{"formula": "Cu diffusion in bulk hcp Ru", "xc": "DFT-PBEsol", "remark": "the same calculation in r2SCAN missed its lab check", "E_m(Cu_Ru–V_Ru) [eV]": 2.18}